First-principles data

Hg1 Mg3 Se3 Te1 in P3m1, trigonal, +1.2% biaxial strain in the (11-20) plane; GGA-PBEsol; theoretical bandgap: 0.37 eV
cesium barium calcium selenide (Cs2BaCa2Se4) in C2/m, monoclinic; PET-OMAD-S (machine-learned potential); B_0: 15 GPa
calcium oxide (CaO) in F-43m, cubic; HSE; theoretical bandgap: 4.58 eV; vs experimental value: CaO (rock-salt, Fm-3m): band gap 7.09 eV
Al5 As2 P2 Sb1 in R3m, rhombohedral; GFN1-xTB (tight binding) (remark: without LO-TO splitting); highest Γ-point phonon frequency: 457 1/cm
TiZn2Ga intermetallic in P4/mmm, tetragonal; vdW-DF2; mean atomic volume: 16.4 Å^3/atom
sodium copper silver chloride (NaCu2Ag3Cl6) in C2, monoclinic; GGA-PBEsol; formation enthalpy: -0.64 eV per atom
manganese zinc carbide (Mn3ZnC) in Pm-3m, cubic; HSE; magnetic moment per atom: 2.20 μ_B/atom; vs experimental value: saturation moment per atom 0.948 μB (perovskite, printed per Mn atom)
AlIn3P4 in Pm-3m; DFT-LDA (remark: without LO-TO splitting); highest Γ-point phonon frequency: 292 1/cm
lithium nitride (Li3N) in Pm-3m, cubic, +3% uniaxial strain along [001], other dimensions held; HSE; theoretical bandgap: 1.63 eV; vs experimental value: unstrained Li3N (P6/mmm): band gap 2.2 eV (300 K)
33R-SiC, +3% biaxial strain in the (0001) plane; r²SCAN; out-of-plane strain normal to (0001): -0.499 %
Al4 B1 P5 in R3m, rhombohedral; r2SCAN+D3(BJ)-ATM; formation enthalpy: -0.51 eV per atom
SrPb2Bi intermetallic in P4/mmm, tetragonal, +0.8% biaxial strain in the (110) plane; r²SCAN; mean atomic volume: 32.2 Å^3/atom
TiTaAu intermetallic in P4/nmm, tetragonal; TM; N(E) within ~0.2 eV of E_F: 0.913 states/eV per atom
As2 Sb1 Sn1 in Cm, monoclinic; GGA-PBEsol (remark: without LO-TO splitting); highest Γ-point phonon frequency: 181 1/cm
Au2Ag in I4/mmm; GGA-PBEsol; ab-plane ρ × λ: 9.361 10⁻¹⁶ Ω m²; ρ × λ parallel to the c axis: 8.486 10⁻¹⁶ Ω m²
zirconium scandium carbide (ZrSc5C3) in Cm, monoclinic; r²SCAN; mean atomic volume: 17.6 Å^3/atom